Formula	Space group	Case	Functional	Result
Cr1 Ge1 Mn2 S6	R3, no. 146	neutral Geᵢ center, 30-atom cell	PBEsol+DMFT	max. long-lived d moment (PM state) 2.900 μB; highest instantaneous on-site magnetic moment of the d electrons 3.193 μB
CdZn2Te3	C2221	B substituting for Zn (site 2 of 2), 1 in 8	DFT (r2SCAN)	energy of substitution 3.73 eV